Calculated properties

| formula | space group | method | electron MFP at 300 K [nm] |
|---|---|---|---|
| Mg2TiB6 | P6/mmm, No. 191 | phonons alone in PBEsol, at 300 K | 16.6 |
| Ni2InSb | P-6m2 | phonons alone in PBEsol, at 300 K | 13.0 |